Calculated properties

- SrTmCuTe₃ (Cmcm): DFT-PBE volume per atom 29.6 A^3/atom
- Cs₂MnVF₆ (Pmma): r2SCAN+U volume per atom 18.8 A^3/atom